{"formula": "Al3B3P4As2", "sg": "Cm", "xc": "GGA-PBEsol", "computed largest E_g near the Fermi energy [eV]": 0.315, "computed gap between the highest occupied and lowest unoccupied levels [eV]": 0.315}